First-principles data

r2SCAN predicts that Sc$_{4}$AsS$_{2}$ in Cmcm has a mean atoms-in-molecules (AIM) charge on Sc of 1.40 e, a mean atoms-in-molecules (AIM) charge on As of -2.03 e and a mean atoms-in-molecules (AIM) charge on S of -1.79 e.